DFT results

Crystal	Case	Method	E_LUMO − E_vac of the slab after reaction, with any gaseous byproduct removed [eV]
(101) face of α-cristobalite (SiO2) bearing 4.9 single silanols (≡Si–OH) per square nanometre	reaction O-Ta(NMe2)4* + H2O2 → O-Ta(NMe2)3(OOH)* + HNMe2 (co-reactant's ligand exchange; following O-H* + Ta(NMe2)5 → O-Ta(NMe2)4* + HNMe2; the grafted Ta is bonded to one O of the surface), slab area 1.63 nm² per cell	HSE06-D3(BJ)//r2SCAN+rVV10	-1.49